Calculated properties

A surface N atom (bonded to 3 Ga, and to Ge of the adsorbate; level with the adsorbate-free surface's top heavy atom) beside reacted GeH4 (split into GeH3 (on N) and H (on Ga)) on clean GaN(10-10) slab (coverage 1.01 per nm²) was studied in r2SCAN+rVV10 (remark: other products may be lower), where its N-Ga bond length (min) equals 1.96 angstrom, its longest N-Ga bond distance equals 2.01 angstrom and its interatomic distance of the N-Ge bond (substrate to adsorbate) equals 1.86 angstrom.
The Mg_Si–Sc_Si center in 4H-SiC in P63mc (4H polytype, charge +1, spin 2, on the hexagonal site of Si and the quasi-cubic site of Si, about Cs symmetry, nucleus: Sc with 5 C at 2.09 to 2.87 Å, part of the defect, 2.16 Å from the atom with the most spin) was studied in PBEsol on HSE06 geometries (remark: not checked against measurements; the ground state is unsure; not a gapped ground state in this method; the sign means little, as η is near 1), where its C_Q(⁴⁵Sc) equals 16.2 MHz.
polar orthorhombic (Pca2_1) Hf0.5Zr0.5O2, Al on 6.25% of cation sites, Ti on 3.12% of cation sites, compensating O vacancies on 1.56% of O sites (stress-free, one quasi-random Zr15Hf14Al2TiO63 cell, uniform polarization reversal with the polar and spacer layers swapping roles) was studied in HSE06 on r2SCAN+rVV10 geometries (remark: not checked against measurements), where its energy barrier to polarisation reversal, ΔE_b equals 37.0 meV per formula unit.
Within HSE06-D3(BJ)//r2SCAN+rVV10, the reaction In(CH3)3(g) → In(CH3)2* + CH3* (dissociative adsorption) at the two atoms of one dimer (bare Ge and bare Ge) on otherwise hydrogen-covered germanium (001)-(2×1) surface (2.56 nm² cell) (remark: not checked against measurements) is found to have an E_ads of the unreacted molecule (negative = bound) of -0.92 eV and a reaction energy relative to the separated reactants of -2.68 eV.